Within r2SCAN, hcp scandium is found to have a G-modulus of 37 GPa and an elastic modulus (E) of 92 GPa. When it is measured, the shear modulus is 29.4 GPa (298 K) and the Young's modulus is 75.5 GPa (hcp, polycrystal, 296 K).
Within r2SCAN, CaCo2As2 [I4/mmm] is found to have a heat of formation of -0.60 eV per atom.